InSc2N3 (P3m1), (11-20) surface, 5.2 Å film by LDA => average nearest-neighbor distance 2.018 Å, slab thickness between the outermost nuclei 3.506 Å, shortest interatomic distance 1.966 Å
RuCoSi2 (P21), (001) surface, 9.1 Å film by PBEsol => average nearest-neighbor distance 2.323 Å, slab thickness between the outermost nuclei 7.559 Å, shortest interatomic distance 2.260 Å
titanium niobium oxide (TiNbO₄) (I-4m2, no. 119), (1 0 0)-oriented surface, 7.8 Å thick film by PBEsol => average nearest-neighbor distance 1.878 Å, slab thickness between the outermost nuclei 6.207 Å, shortest interatomic distance 1.782 Å
Al2O3, (100) film, about 12 Å thick, with Ga for the outermost Al by PBEsol => average nearest-neighbor distance 1.798 Å, thickness d from the bottommost to the topmost atom 9.780 Å, nearest-neighbour distance from a substitution site to the rest of the slab 1.916 Å
aluminium trifluoride (AlF₃), 2D sheet by PBE => average nearest-neighbor distance 1.839 Å, thickness d from the bottommost to the topmost atom 1.990 Å, lattice parameter along the a axis 4.937 Å, mean interatomic distance between fluorine and its 2 nearest neighbouring atoms 1.839 Å
magnesium cadmium oxide (Mg₂CdO₃) (P-3m1, no. 164), (10-10)-oriented surface, 8.1 Å thick film by PBE => average nearest-neighbor distance 2.011 Å, slab thickness between the outermost nuclei 6.986 Å, shortest interatomic distance 1.902 Å
ordered Hf₀.₅Ti₀.₅O₂, thin (100)-oriented layer, about 8 Å thick, with sulfur in place of the outermost oxygen by PBEsol => average nearest-neighbor distance 1.935 Å, thickness d from the bottommost to the topmost atom 8.599 Å, nearest-neighbour distance from a substitution site to the rest of the slab 2.429 Å
NbMo2S3Se3 (Cm), sheet, 2 layers by PBE+D3(BJ) => average nearest-neighbor distance 2.450 Å, thickness d from the bottommost to the topmost atom 9.576 Å, average spacing between neighboring layers 6.078 Å
elemental rhodium (Rh) (Fm-3m, no. 225), (1 1 1)-oriented surface, 6.5 Å thick film by PBEsol => average nearest-neighbor distance 2.628 Å, slab thickness between the outermost nuclei 4.253 Å, shortest interatomic distance 2.628 Å
GaAlIn₃N₂Sb₃(0 1 0) (Cm, no. 8), 6.0 Å thick film by PBE => average nearest-neighbor distance 2.235 Å, slab thickness between the outermost nuclei 5.189 Å, shortest interatomic distance 1.804 Å
Ga6TeSe2S3, sheet by r2SCAN => average nearest-neighbor distance 2.422 Å, thickness d from the bottommost to the topmost atom 4.853 Å, lattice parameter along the a axis 6.484 Å, mean interatomic distance between tellurium and its 3 nearest neighbouring atoms 2.622 Å, mean interatomic distance between selenium and its 3 nearest neighbouring atoms 2.436 Å
cubic sodium tetrathioantimonate(0 0 1), 7.1 Å thick film by r2SCAN => average nearest-neighbor distance 2.545 Å, slab thickness between the outermost nuclei 6.527 Å, shortest interatomic distance 2.332 Å
W₃Ge₂Si₄(0 0 1) (C2/m, no. 12), 13.7 Å thick film by LDA => average nearest-neighbor distance 2.548 Å, slab thickness between the outermost nuclei 11.81 Å, shortest interatomic distance 2.473 Å
BiSb₅Te₉ (Cm, no. 8), 2D sheet, 1 layer thick by r2SCAN+D3(BJ) => average nearest-neighbor distance 3.025 Å, thickness d from the bottommost to the topmost atom 7.463 Å, lattice parameter along the a axis 4.275 Å, length of lattice vector b 22.26 Å
C11b CuHf₂(0 0 1), 22.3 Å thick film by PBE => average nearest-neighbor distance 2.827 Å, slab thickness between the outermost nuclei 20.04 Å, shortest interatomic distance 2.782 Å
titanium nickel germanide (TiNiGe₂) (Pmn2₁, no. 31), (0 1 0)-oriented surface, 11.5 Å thick film by r2SCAN => average nearest-neighbor distance 2.458 Å, slab thickness between the outermost nuclei 10.48 Å, shortest interatomic distance 2.387 Å
Si₃CSn₂(0 1 0) (Imm2, no. 44), 11.8 Å thick film by PBEsol => average nearest-neighbor distance 2.228 Å, slab thickness between the outermost nuclei 10.25 Å, shortest interatomic distance 2.074 Å
NaGeI₃ (P2₁/m, no. 11), 2D sheet, 2-layer by PBE+D3(BJ) => average nearest-neighbor distance 2.825 Å, thickness d from the bottommost to the topmost atom 11.68 Å, average spacing between neighboring layers 7.066 Å
calcium dichloride (CaCl₂) (Fm-3m, no. 225), (1 1 1)-oriented surface, 15.3 Å thick film by r2SCAN => average nearest-neighbor distance 2.902 Å, slab thickness between the outermost nuclei 13.79 Å, shortest interatomic distance 2.881 Å
Al₂InP₂As(11-20) (P3m1, no. 156), 4.0 Å thick film by PBEsol => average nearest-neighbor distance 2.354 Å, slab thickness between the outermost nuclei 2.631 Å, shortest interatomic distance 2.295 Å
LaCoSi (P4/nmm), (100) surface, 6.1 Å film by PBE => average nearest-neighbor distance 2.482 Å, slab thickness between the outermost nuclei 4.566 Å, shortest interatomic distance 2.272 Å
baddeleyite-type TaNO(0 0 1), 10.2 Å thick film by PBEsol => average nearest-neighbor distance 1.969 Å, slab thickness between the outermost nuclei 9.872 Å, shortest interatomic distance 1.905 Å
TiGeSi (F222), (110) surface, 6.4 Å film by PBE => average nearest-neighbor distance 2.477 Å, slab thickness between the outermost nuclei 6.017 Å, shortest interatomic distance 2.427 Å
Nb₂TiCN₂(10-10) (P-3m1, no. 164), 10.7 Å thick film by PBE => average nearest-neighbor distance 2.060 Å, slab thickness between the outermost nuclei 9.370 Å, shortest interatomic distance 1.907 Å